Task: estimate the r2SCAN+rVV10 result for Ti₂AlN (0001) (P6₃/mmc) on top of ZnS (110) (F4̄3m) (remark: this method failed a lab check: work of separation).
Answer: work of separation W_sep 2.91 J/m^2

Task: estimate the r2SCAN+rVV10 result for CoSi (111) (P2₁3) on top of ZrO₂ (101) (P4₂/nmc), coincidence cell 2.
Answer: shortest film–substrate distance 1.89 angstrom and potential step due to the interface dipole 0.516 eV

Task: estimate the HSE06 with spin–orbit coupling result for the interface of Ge with Si₀.₈₁₂₅Ge₀.₁₈₇₅, strained to Si₀.₃₇₅Ge₀.₆₂₅ (001).
Answer: conduction band offset (second layer relative to the first layer) -0.560 eV, valence band offset (first layer relative to the second layer) 0.631 eV, calculated Eg(first layer) 0.695 eV and calculated Eg(second layer) 0.766 eV

Task: estimate the r2SCAN+rVV10 result for Hf₂S (101̄2) (P6₃/mmc) on top of SrTe (100) (Fm3̄m).
Answer: shortest film–substrate distance 3.02 angstrom and potential step due to the interface dipole 1.48 eV

Q: What does r2SCAN+rVV10 with HSE06 band edges give for Pna21 ZnCl2(100) on P-3m1 MgCl2(0001)?
A: The valence band offset (film relative to the substrate) is 0.789 eV and the conduction band offset (film relative to the substrate) is -0.645 eV.

Task: estimate the r2SCAN+rVV10 with HSE06 band edges result for the In (101) (I4/mmm)/Li₂S (111) (Fm3̄m) contact (remark: this method failed a lab check: a barrier's change between two metals on one substrate).
Answer: n-type barrier height 2.05 eV and p-type barrier height 2.28 eV

Q: What does r2SCAN+rVV10 give for the (100) surface of InTe in Fm-3m?
A: The WF is 4.45 eV.

Task: estimate the DFT (PBEsol) result for Sc2Ti13Re4Os2B18 in Cmmm.
Answer: K0 257 GPa

Q: What does r2SCAN+rVV10 give for HgCdO₂ (111̄) (C2/m) on top of SiO₂ (011̄1) (P3₂21)?
A: The shortest film–substrate distance is 1.65 angstrom.

Task: estimate the r2SCAN+rVV10 result for Al (111) (Fm3̄m) on top of Cd (0001) (P6₃/mmc).
Answer: work of separation W_sep 1.09 J/m^2, shortest film–substrate distance 2.87 angstrom and contact potential difference Φ(film) − Φ(substrate) 0.391 eV

Q: What does r2SCAN+rVV10 with HSE06 band edges give for the Cu (111) (Fm3̄m)/SnSe₂ (0001) (P3̄m1) contact (remark: this method failed a lab check: a barrier's change between two metals on one substrate)?
A: The n-type barrier height is 0.135 eV and the p-type barrier height is 1.13 eV.

Task: estimate the HSE06 with spin–orbit coupling result for the interface of Zn₀.₂₅Cd₀.₇₅Se with Hg₀.₁₂₅Zn₀.₂₅Cd₀.₁₂₅Mg₀.₅Se, strained to InP (001).
Answer: conduction band offset (second layer relative to the first layer) 0.393 eV, valence band offset (first layer relative to the second layer) 0.336 eV, calculated Eg(first layer) 1.51 eV and calculated Eg(second layer) 2.23 eV

Task: estimate the HSE06 with spin–orbit coupling result for the interface of In₀.₄₃₇₅Ga₀.₅₆₂₅As with AlAs₀.₄₃₇₅Sb₀.₅₆₂₅, strained to In₀.₂₅Al₀.₇₅As (001).
Answer: conduction band offset (second layer relative to the first layer) 0.644 eV, valence band offset (first layer relative to the second layer) -0.105 eV, calculated Eg(first layer) 0.743 eV and calculated Eg(second layer) 1.28 eV

Q: What does r2SCAN+rVV10 give for Pt (100) (Fm3̄m) on top of SnO (001) (P4/nmm)?
A: The shortest film–substrate distance is 2.76 angstrom and the potential step due to the interface dipole is 1.55 eV.

Q: What does r2SCAN+rVV10 give for Ti (101̄1) (P6₃/mmc) on top of CaSnO₃ (010) (Pnma) (remark: this method failed a lab check: work of separation)?
A: The work of separation W_sep is 5.67 J/m^2.

Task: estimate the r2SCAN meta-GGA result for orthorhombic beryllium silicon nitride.
Answer: net spin moment 0.00 μB per atom